Calculated properties

Formula & Space group & System & Method & Specific surface energy [J m-2] \\
\hline
PdAu6 & R-3m & (10-11) surface & DFT-r2SCAN & 1.11 \\